{"compound": "terbium-doped Hf0.5Zr0.5O2 in the polar Pca2_1 phase, Tb on 12.5% of cation sites with compensating V_O on 3.12% of O sites", "system": "cell and ions relaxed to zero stress, single Hf14Zr14Tb4O62 SQS cell, single-domain state, 1 along the long axis, 3 along P measured from the fluorite phase", "method": "r2SCAN+rVV10", "remark": "not checked against measurements; functionals disagree widely", "piezoelectric constant e33 [C/m²]": -0.80}
{"compound": "erbium-doped ZrO2 in the polar Pca2_1 phase, Er on 12.5% of cation sites with compensating V_O on 3.12% of O sites", "system": "cell and ions relaxed to zero stress, single Zr28Er4O62 SQS cell, single-domain state, 1 along the long axis, 3 along P measured from the fluorite phase", "method": "PBEsol", "remark": "not checked against measurements; a more distorted form of the stress-free polar phase is lower", "piezoelectric constant e33 [C/m²]": -1.00, "piezoelectric constant e31 [C/m²]": -0.39, "piezoelectric constant e32 [C/m²]": -1.19, "piezoelectric constant e15 [C/m²]": 0.01, "piezoelectric constant e24 [C/m²]": 0.79}
{"compound": "yttrium-doped Hf0.5Zr0.5O2 in the polar Pca2_1 phase, Y on 6.25% of cation sites with compensating V_O on 1.56% of O sites", "system": "ε_biax = +3%, (001) film, one Hf15Zr15Y2O63 SQS, monodomain, axes: 1 long, 3 along P (P = 0 in fluorite)", "method": "LDA", "remark": "not checked against measurements", "piezoelectric constant e33 [C/m²]": -2.30, "piezoelectric constant e31 [C/m²]": -2.72, "piezoelectric constant e32 [C/m²]": -1.93, "piezoelectric constant e15 [C/m²]": -0.55, "piezoelectric constant e24 [C/m²]": 0.44}
{"compound": "manganese-doped Hf0.5Zr0.5O2 in the polar Pca2_1 phase, Mn on 6.25% of cation sites with compensating V_O on 3.12% of O sites", "system": "cell and ions relaxed to zero stress, single Hf15Zr15Mn2O62 SQS cell, single-domain state, 1 along the long axis, 3 along P measured from the fluorite phase", "method": "r2SCAN", "remark": "not checked against measurements", "piezoelectric constant e33 [C/m²]": -1.03, "piezoelectric constant e31 [C/m²]": -1.47, "piezoelectric constant e32 [C/m²]": -1.50, "piezoelectric constant e15 [C/m²]": -0.21, "piezoelectric constant e24 [C/m²]": 0.59}
{"compound": "Sc-doped wurtzite GaN with Sc on 33.3% of cation sites, confined to alternate (0001) planes", "system": "σ = 0, Ga32Sc16N48 supercell, monodomain", "method": "HSE06", "remark": "not checked against measurements", "piezoelectric constant e33 [C/m²]": 1.27, "piezoelectric constant e31 [C/m²]": -0.41, "piezoelectric constant e15 [C/m²]": -0.29, "piezoelectric constant e31,f of a clamped film [C/m²]": -0.97}
{"compound": "wurtzite AlN with Mg on 16.7% of the cation sites and Ti on 16.7% of the cation sites", "system": "(0001) film at +1% biaxial strain, one quasi-random Al32Mg8Ti8N48 cell, single domain", "method": "LDA", "remark": "not checked against measurements", "piezoelectric constant e33 [C/m²]": 2.50, "piezoelectric constant e31 [C/m²]": -0.63, "piezoelectric constant e15 [C/m²]": -0.21, "piezoelectric constant e31,f of a clamped film [C/m²]": -2.16}
{"compound": "Zn-Zr co-doped wurtzite GaN with 8.33% Zn and 8.33% Zr on the cation sites", "system": "zero stress, single Ga40Zn4Zr4N48 SQS, monodomain state", "method": "HSE06", "remark": "not checked against measurements", "piezoelectric constant e33 [C/m²]": 1.18, "piezoelectric constant e31 [C/m²]": -0.49, "piezoelectric constant e15 [C/m²]": -0.28, "piezoelectric constant e31,f of a clamped film [C/m²]": -0.86}
{"compound": "scandium-doped ZrO2 in the polar Pca2_1 phase, Sc on 6.25% of cation sites with compensating V_O on 1.56% of O sites", "system": "ε_biax = +1%, (001) film, one Zr30Sc2O63 SQS, monodomain, axes: 1 long, 3 along P (P = 0 in fluorite)", "method": "PBEsol", "remark": "not checked against measurements", "piezoelectric constant e33 [C/m²]": -1.67, "piezoelectric constant e31 [C/m²]": -1.85, "piezoelectric constant e32 [C/m²]": -1.72, "piezoelectric constant e15 [C/m²]": -0.34, "piezoelectric constant e24 [C/m²]": 0.68}
{"compound": "Zn-V co-doped wurtzite AlN with 8.33% Zn and 4.17% V on the cation sites", "system": "zero stress, single Al42Zn4V2N48 SQS, monodomain state", "method": "LDA", "remark": "not checked against measurements", "piezoelectric constant e33 [C/m²]": 1.57, "piezoelectric constant e31 [C/m²]": -0.62, "piezoelectric constant e15 [C/m²]": -0.33, "piezoelectric constant e31,f of a clamped film [C/m²]": -1.14}
{"compound": "magnesium-doped Hf0.5Zr0.5O2 in the polar Pca2_1 phase, Mg on 3.12% of cation sites with compensating V_O on 1.56% of O sites", "system": "ε_biax = 0%, (111) film, one Zr16Hf15MgO63 SQS, monodomain, axes: 1 long, 3 along P (P = 0 in fluorite)", "method": "LDA", "remark": "not checked against measurements", "piezoelectric constant e33 [C/m²]": -1.46, "piezoelectric constant e31 [C/m²]": -1.02, "piezoelectric constant e32 [C/m²]": -1.45, "piezoelectric constant e15 [C/m²]": -0.15, "piezoelectric constant e24 [C/m²]": 0.74}
{"compound": "gallium-doped ZrO2 in the polar Pca2_1 phase, Ga on 12.5% of cation sites with compensating V_O on 3.12% of O sites", "system": "ε_biax = +2%, (111) film, one Zr28Ga4O62 SQS, monodomain, axes: 1 long, 3 along P (P = 0 in fluorite)", "method": "PBEsol", "remark": "not checked against measurements; the polar phase is strongly distorted", "piezoelectric constant e33 [C/m²]": -0.87, "piezoelectric constant e31 [C/m²]": -0.94, "piezoelectric constant e32 [C/m²]": -0.96, "piezoelectric constant e15 [C/m²]": -0.11, "piezoelectric constant e24 [C/m²]": 0.91}
{"compound": "Mg-W co-doped wurtzite AlN with 25% Mg and 8.33% W on the cation sites", "system": "zero stress, single Al32Mg12W4N48 SQS, monodomain state", "method": "r2SCAN+rVV10", "remark": "not checked against measurements", "piezoelectric constant e33 [C/m²]": 1.84, "piezoelectric constant e31 [C/m²]": -0.53, "piezoelectric constant e15 [C/m²]": -0.28, "piezoelectric constant e31,f of a clamped film [C/m²]": -1.31}
{"compound": "lanthanum-doped HfO2 in the polar Pca2_1 phase, La on 6.25% of cation sites with compensating V_O on 1.56% of O sites", "system": "ε_biax = +3%, (001) film, one Hf30La2O63 SQS, monodomain, axes: 1 long, 3 along P (P = 0 in fluorite)", "method": "r2SCAN+rVV10", "remark": "not checked against measurements", "piezoelectric constant e33 [C/m²]": -2.94, "piezoelectric constant e31 [C/m²]": -5.19, "piezoelectric constant e32 [C/m²]": -2.75, "piezoelectric constant e15 [C/m²]": -1.02, "piezoelectric constant e24 [C/m²]": 0.07}
{"compound": "scandium-doped wurtzite GaN (50% of cation sites)", "system": "(0001) thin film under -3% biaxial strain, one quasirandom Ga24Sc24N48 supercell, monodomain state", "method": "PBEsol", "remark": "not checked against measurements", "piezoelectric constant e33 [C/m²]": 1.33, "piezoelectric constant e31 [C/m²]": -0.65, "piezoelectric constant e15 [C/m²]": -0.37, "piezoelectric constant e31,f of a clamped film [C/m²]": -1.44}
{"compound": "samarium-doped HfO2 in the polar Pca2_1 phase, Sm on 18.8% of cation sites with compensating V_O on 4.69% of O sites", "system": "cell and ions relaxed to zero stress, single Hf26Sm6O61 SQS cell, single-domain state, 1 along the long axis, 3 along P measured from the fluorite phase", "method": "r2SCAN+rVV10", "remark": "not checked against measurements; the polar phase is strongly distorted", "piezoelectric constant e33 [C/m²]": -0.70, "piezoelectric constant e31 [C/m²]": -0.45, "piezoelectric constant e32 [C/m²]": -0.53, "piezoelectric constant e15 [C/m²]": 0.16, "piezoelectric constant e24 [C/m²]": 0.53}
{"compound": "wurtzite Al0.83Sc0.17N with Ga on 16.7% of the cation sites", "system": "stress-free, one quasi-random Al32Sc8Ga8N48 cell, single domain", "method": "r2SCAN+rVV10", "remark": "not checked against measurements", "piezoelectric constant e33 [C/m²]": 1.77, "piezoelectric constant e31 [C/m²]": -0.65, "piezoelectric constant e15 [C/m²]": -0.30, "piezoelectric constant e31,f of a clamped film [C/m²]": -1.38}
{"compound": "polar orthorhombic (Pca21) Hf0.5Zr0.5O2 with Sr on 6.25% of the cation sites and compensating vacancies on 3.12% of the O sites", "system": "(001) film at -2% biaxial strain, one quasi-random Hf15Zr15Sr2O62 cell, single domain, axis 1 the long one and 3 along the polarization as counted from fluorite", "method": "r2SCAN", "remark": "not checked against measurements; functionals disagree widely", "piezoelectric constant e33 [C/m²]": -0.79}
{"compound": "polar orthorhombic (Pca21) ZrO2 with Al on 12.5% of the cation sites and Nb on 12.5% of the cation sites", "system": "stress-free, one quasi-random Zr24Al4Nb4O64 cell, single domain, axis 1 the long one and 3 along the polarization as counted from fluorite", "method": "LDA", "remark": "not checked against measurements", "piezoelectric constant e33 [C/m²]": -1.71, "piezoelectric constant e31 [C/m²]": -2.22, "piezoelectric constant e32 [C/m²]": -1.90, "piezoelectric constant e15 [C/m²]": -0.22, "piezoelectric constant e24 [C/m²]": 1.18}
{"compound": "polar orthorhombic (Pca21) Hf0.5Zr0.5O2", "system": "(101) film at -2% biaxial strain, one quasi-random Hf16Zr16O64 cell, single domain, axis 1 the long one and 3 along the polarization as counted from fluorite", "method": "PBEsol", "remark": "not checked against measurements", "piezoelectric constant e33 [C/m²]": -1.74, "piezoelectric constant e31 [C/m²]": -1.42, "piezoelectric constant e32 [C/m²]": -1.93, "piezoelectric constant e15 [C/m²]": -0.24, "piezoelectric constant e24 [C/m²]": 0.70}
{"compound": "Mg-Ti co-doped wurtzite AlN with 8.33% Mg and 8.33% Ti on the cation sites", "system": "zero stress, single Al40Mg4Ti4N48 SQS, monodomain state", "method": "r2SCAN", "remark": "not checked against measurements", "piezoelectric constant e33 [C/m²]": 1.77, "piezoelectric constant e31 [C/m²]": -0.57, "piezoelectric constant e15 [C/m²]": -0.25, "piezoelectric constant e31,f of a clamped film [C/m²]": -1.22}
{"compound": "lutetium-doped HfO2 in the polar Pca2_1 phase, Lu on 6.25% of cation sites with compensating V_O on 1.56% of O sites", "system": "ε_biax = 0%, (001) film, one Hf30Lu2O63 SQS, monodomain, axes: 1 long, 3 along P (P = 0 in fluorite)", "method": "r2SCAN", "remark": "not checked against measurements", "piezoelectric constant e33 [C/m²]": -1.15, "piezoelectric constant e31 [C/m²]": -1.57, "piezoelectric constant e32 [C/m²]": -1.33, "piezoelectric constant e15 [C/m²]": -0.24, "piezoelectric constant e24 [C/m²]": 0.60}
{"compound": "Zn-Ge co-doped wurtzite GaN with 16.7% Zn and 16.7% Ge on the cation sites", "system": "zero stress, single Ga32Zn8Ge8N48 SQS, monodomain state", "method": "r2SCAN+rVV10", "remark": "not checked against measurements", "piezoelectric constant e33 [C/m²]": 0.72, "piezoelectric constant e31 [C/m²]": -0.42, "piezoelectric constant e15 [C/m²]": -0.30, "piezoelectric constant e31,f of a clamped film [C/m²]": -0.60}
{"compound": "lutetium-doped wurtzite GaN (41.7% of cation sites)", "system": "zero stress, single Ga28Lu20N48 SQS, monodomain state", "method": "r2SCAN", "remark": "not checked against measurements", "piezoelectric constant e33 [C/m²]": 1.77, "piezoelectric constant e31 [C/m²]": -0.55, "piezoelectric constant e15 [C/m²]": -0.25, "piezoelectric constant e31,f of a clamped film [C/m²]": -1.62}
{"compound": "lutetium-doped wurtzite GaN (16.7% of cation sites)", "system": "(0001) thin film under +1% biaxial strain, one quasirandom Ga40Lu8N48 supercell, monodomain state", "method": "r2SCAN+rVV10", "remark": "not checked against measurements", "piezoelectric constant e33 [C/m²]": 1.49, "piezoelectric constant e31 [C/m²]": -0.47, "piezoelectric constant e15 [C/m²]": -0.24, "piezoelectric constant e31,f of a clamped film [C/m²]": -1.06}
{"compound": "polar orthorhombic (Pca21) Hf0.5Zr0.5O2 with Be on 3.12% of the cation sites and compensating vacancies on 1.56% of the O sites", "system": "(001) film at -2% biaxial strain, one quasi-random Zr16Hf15BeO63 cell, single domain, axis 1 the long one and 3 along the polarization as counted from fluorite", "method": "PBEsol", "remark": "not checked against measurements; functionals disagree widely", "piezoelectric constant e33 [C/m²]": -0.92}
{"compound": "polar orthorhombic ZrO2 (S.G. 29, Pca21), 1.56% O site vacancies, uncompensated", "system": "(111) thin film biaxially strained by 0%, Zr32O63 simulation cell, single-domain state, x_1 along the long axis, x_3 along P measured from fluorite", "method": "r2SCAN", "remark": "not checked against measurements", "piezoelectric constant e33 [C/m²]": -1.64, "piezoelectric constant e31 [C/m²]": -1.80, "piezoelectric constant e32 [C/m²]": -1.86, "piezoelectric constant e15 [C/m²]": -0.27, "piezoelectric constant e24 [C/m²]": 0.73}
{"compound": "Sc,W-codoped polar orthorhombic HfO2 (Pca2₁) with 6.25% Sc and 3.12% W on the cation sites", "system": "cell and ions relaxed to zero stress, single Hf29Sc2WO64 SQS cell, single-domain state, 1 along the long axis, 3 along P measured from the fluorite phase", "method": "LDA", "remark": "not checked against measurements", "piezoelectric constant e33 [C/m²]": -1.49, "piezoelectric constant e31 [C/m²]": -1.45, "piezoelectric constant e32 [C/m²]": -1.41, "piezoelectric constant e15 [C/m²]": -0.20, "piezoelectric constant e24 [C/m²]": 0.71}
{"compound": "polar orthorhombic (Pca21) ZrO2 with Y on 12.5% of the cation sites and compensating vacancies on 3.12% of the O sites", "system": "stress-free, one quasi-random Zr28Y4O62 cell, single domain, axis 1 the long one and 3 along the polarization as counted from fluorite", "method": "HSE06", "remark": "not checked against measurements; a more distorted form of the stress-free polar phase is lower", "piezoelectric constant e33 [C/m²]": -0.73, "piezoelectric constant e31 [C/m²]": -0.70, "piezoelectric constant e32 [C/m²]": -1.11, "piezoelectric constant e15 [C/m²]": -0.04, "piezoelectric constant e24 [C/m²]": 0.69}
{"compound": "wurtzite GaN with In on 16.7% of the cation sites", "system": "(0001) film at 0% biaxial strain, one quasi-random Ga40In8N48 cell, single domain", "method": "LDA", "remark": "not checked against measurements", "piezoelectric constant e33 [C/m²]": 0.90, "piezoelectric constant e31 [C/m²]": -0.50, "piezoelectric constant e15 [C/m²]": -0.35, "piezoelectric constant e31,f of a clamped film [C/m²]": -0.75}
{"compound": "magnesium-doped HfO2 in the polar Pca2_1 phase, Mg on 6.25% of cation sites with compensating V_O on 3.12% of O sites", "system": "ε_biax = 0%, (001) film, one Hf30Mg2O62 SQS, monodomain, axes: 1 long, 3 along P (P = 0 in fluorite)", "method": "r2SCAN+rVV10", "remark": "not checked against measurements", "piezoelectric constant e33 [C/m²]": -0.83, "piezoelectric constant e31 [C/m²]": -0.81, "piezoelectric constant e32 [C/m²]": -1.07, "piezoelectric constant e15 [C/m²]": 0.00, "piezoelectric constant e24 [C/m²]": 0.65}
{"compound": "zinc-doped Hf0.5Zr0.5O2 in the polar Pca2_1 phase, Zn on 3.12% of cation sites with compensating V_O on 1.56% of O sites", "system": "ε_biax = -2%, (111) film, one Zr16Hf15ZnO63 SQS, monodomain, axes: 1 long, 3 along P (P = 0 in fluorite)", "method": "r2SCAN+rVV10", "remark": "not checked against measurements", "piezoelectric constant e33 [C/m²]": -1.91, "piezoelectric constant e31 [C/m²]": -1.25, "piezoelectric constant e32 [C/m²]": -1.81, "piezoelectric constant e15 [C/m²]": -0.18, "piezoelectric constant e24 [C/m²]": 0.67}
{"compound": "Mg-Mo co-doped wurtzite AlN with 12.5% Mg and 4.17% Mo on the cation sites", "system": "zero stress, single Al40Mg6Mo2N48 SQS, monodomain state", "method": "r2SCAN", "remark": "not checked against measurements", "piezoelectric constant e33 [C/m²]": 1.79, "piezoelectric constant e31 [C/m²]": -0.58, "piezoelectric constant e15 [C/m²]": -0.25, "piezoelectric constant e31,f of a clamped film [C/m²]": -1.23}